Formula & System & Method & Remark & Result \\
\hline
the aqueous oxidation of the Si-Si bond of Si(OH)3-Si(OH)3 (a cluster model of silicon) by peracetic acid & 3 further explicit waters, etchant at 1 mol/L, multistep oxidation & PBE0-D3(BJ)/SMD//B3LYP-D4 & this method missed its lab check; the change with temperature is unreliable & per-bond log10 TST rate (rate in s⁻¹) for 1 M etchant at T = 80 °C -1.2 \\
Si-H bond oxidation of SiF$_3$-H by H$_2$O$_2$/HF in water & stepwise oxidation by 1 molar preassociated etchant with 3 added explicit waters & r2SCAN-D4/SMD//B3LYP-D4 & this method missed its lab check; the change with temperature is unreliable & log10 of the Eyring rate constant per bond (s⁻¹) at 80 °C and 1 M preassociated etchant 6.8 \\
the aqueous cleavage of the Ga-O bond of GaCl2(H2O)-OGa(OH)2(H2O) (a cluster model of Ga2O3) by water & 3 further explicit waters, in pure water, hydrolysis & ωB97M-V/C-PCM//B3LYP-D4 & this method missed its lab check; the change with temperature is unreliable; the metal has fewer neighbors than in many solids, so may react far more easily than its film; the metal may hold too few waters; ωB97M-V's barriers on metals are below measured ones; forms with a further bridge, which can be much lower, were left out & log10 of the reaction rate per bond in 1/s from the Eyring equation for pure water at 80 °C 9.1; log10 of the reaction rate per bond in 1/s from the Eyring equation for pure water at 160 °C 8.3 \\
aqueous cleavage of the Sn-O bond of Sn(CH3)2(OH)-OSn(OH)2CH3 (a cluster model of a tin-oxo resist) by H2O2 (keeping its O-O bond) & 3 additional explicit water molecules, 1 M etchant, pathway in which the metal first binds the incoming group & ωB97M-V/C-PCM//B3LYP-D4 & this method missed its lab check; the change with temperature is unreliable; rough, as its top isn't a saddle; the metal has fewer neighbors than in many solids, so may react far more easily than its film; the metal may hold too few waters; ωB97M-V's barriers on metals are below measured ones; forms with a further bridge, which can be much lower, were left out & per-bond log10 TST rate (rate in s⁻¹) for 1 M etchant at T = 80 °C 8.6 \\
the aqueous oxidation of the Ge-Si bond of GeH(SiH3)(OH)-SiH3 (a cluster model of SiGe) by H2O2 with NH3 & 3 further explicit waters, etchant at 1 mol/L, its parts already together, multistep oxidation & r2SCAN-D4/SMD//B3LYP-D4 & this method missed its lab check; the change with temperature is unreliable; ωB97M-V's barriers for Ge and SiGe are far above those from measured etch rates & log10 of the Eyring rate constant per bond (s⁻¹) at 80 °C and 1 M preassociated etchant 4.5 \\
aqueous-phase hydrolytic cleavage of the Si–H bond of SiF$_3$-H with H$_3$O⁺ as the acid & 3 additional explicit H₂O, etchant at 1 mol L⁻¹, associative reaction path & PBE0-D3(BJ)/SMD//B3LYP-D4 & this method missed its lab check; the change with temperature is unreliable; probably too high, as the hydronium must stay beside the bond & per-bond log10 TST rate (rate in s⁻¹) for 1 M etchant at T = 80 °C -4.5; per-bond log10 TST rate (rate in s⁻¹) for 1 M etchant at T = 160 °C -3.1 \\
aqueous reaction in which a water molecule cleaves the B-O bond of B(OH)$_2$-OSi(OH)$_3$ (model cluster for borosilicate glass) & associative pathway in pure water, 6 extra explicit H2O & PBE0-D3(BJ)/SMD//B3LYP-D4 & this method missed its lab check; the change with temperature is unreliable & log10 of the reaction rate per bond in 1/s from the Eyring equation for pure water at 80 °C 5.8; log10 of the reaction rate per bond in 1/s from the Eyring equation for pure water at 160 °C 5.2 \\
H2O2-induced oxidation in water of the Al–N linkage in an AlCl2(H2O)–NH2 cluster representing AlN & 3 additional explicit water molecules, 1 M etchant, stepwise oxidation & ωB97M-V/C-PCM//B3LYP-D4 & this method missed its lab check; the change with temperature is unreliable; B3LYP-D4 and ωB97M-V disagree, so the saddle may be misplaced; probably too high, as this functional overestimates saddles with a long O-O bond; the metal has fewer neighbors than in many solids, so may react far more easily than its film; the metal may hold too few waters; ωB97M-V's barriers on metals are below measured ones & per-bond log10 TST rate (rate in s⁻¹) for 1 M etchant at T = 80 °C -12.3 \\
the aqueous cleavage of the Si-Si bond of Si(OH)3-SiH2BH3⁻ (a cluster model of boron-doped silicon) by water & 3 further explicit waters, in pure water, associative path & PBE0-D3(BJ)/SMD//B3LYP-D4 & this method missed its lab check; the change with temperature is unreliable & log10 of the reaction rate per bond in 1/s from the Eyring equation for pure water at 80 °C -10.9; log10 of the reaction rate per bond in 1/s from the Eyring equation for pure water at 160 °C -8.3 \\
the aqueous cleavage of the Si-N bond of SiF2-NH in the ring SiF2NH(SiH2NH)2 (a cluster model of silicon nitride) by water (helped by H3PO4) & 3 further explicit waters, etchant at 1 mol/L, associative path & LC-ωPBE-D3(BJ)/SMD//B3LYP-D4 & this method missed its lab check; the change with temperature is unreliable; ωB97M-V's Si-N barriers are far below those from measured etch rates & per-bond log10 TST rate (rate in s⁻¹) for 1 M etchant at T = 80 °C 0.9; per-bond log10 TST rate (rate in s⁻¹) for 1 M etchant at T = 160 °C 3.1 \\
H$_3$O⁺-mediated V–O bond hydrolysis in VO(OH)$_2$–OVO(OH)$_2$ (V$_2$O$_5$ cluster model) in aqueous solution & 1 M etchant, +3 explicit H2O, hydrolytic cleavage & ωB97M-V/C-PCM//B3LYP-D4 & this method missed its lab check; the metal has fewer neighbors than in many solids, so may react far more easily than its film; the metal may hold too few waters; ωB97M-V's barriers on metals are below measured ones; forms with a further bridge, which can be much lower, were left out & per-bond log10 TST rate (rate in s⁻¹) for 1 M etchant at T = 25 °C -1.0 \\
cleavage of the Ga–N bond by H$_3$PO$_4$ in water for the GaCl$_2$(H$_2$O)-NH$_2$ cluster model of GaN & 3 additional explicit water molecules, 1 M etchant, pathway in which the metal first binds the incoming group & ωB97M-V/C-PCM//B3LYP-D4 & this method missed its lab check; the change with temperature is unreliable; the metal has fewer neighbors than in many solids, so may react far more easily than its film; the metal may hold too few waters; ωB97M-V's barriers on metals are below measured ones & per-bond log10 TST rate (rate in s⁻¹) for 1 M etchant at T = 80 °C 5.7; per-bond log10 TST rate (rate in s⁻¹) for 1 M etchant at T = 160 °C 6.7 \\
aqueous Ti–N bond cleavage by H$_2$O$_2$ (O–O bond intact) in the TiF$_3$-NHTi(OH)$_3$ cluster model of an oxidized titanium nitride surface & 3 additional explicit water molecules, 1 M etchant, pathway in which the metal first binds the incoming group & PBE0-D3(BJ)/SMD//B3LYP-D4 & this method missed its lab check; the change with temperature is unreliable; the metal has fewer neighbors than in many solids, so may react far more easily than its film; the metal may hold too few waters; ωB97M-V's barriers on metals are below measured ones; forms with a further bridge, which can be much lower, were left out & per-bond log10 TST rate (rate in s⁻¹) for 1 M etchant at T = 80 °C 9.0 \\
aqueous reaction of the OH⁻ ion with ZrF$_3$-NH$_2$ (a model cluster for the oxidised surface of zirconium nitride) that breaks the Zr–N bond & 1 M etchant, +3 explicit H2O, hydrolytic cleavage & r2SCAN-D4/SMD//B3LYP-D4 & this method missed its lab check; the change with temperature is unreliable; the metal has fewer neighbors than in many solids, so may react far more easily than its film; the metal may hold too few waters; ωB97M-V's barriers on metals are below measured ones & per-bond log10 TST rate (rate in s⁻¹) for 1 M etchant at T = 80 °C 6.4 \\
aqueous cleavage of the Si-N bond of SiCl(OH)2-NHSiH3 (a cluster model of nitride with leftover Cl) by OH⁻ with N(CH3)4⁺ & with 3 extra water molecules treated explicitly, 1 mol L⁻¹ preassembled etchant, via an associative pathway & LC-ωPBE-D3(BJ)/SMD//B3LYP-D4 & this method missed its lab check; the change with temperature is unreliable; ωB97M-V's Si-N barriers are far below those from measured etch rates & log10 of the Eyring rate constant per bond (s⁻¹) at 80 °C and 1 M preassociated etchant 2.4 \\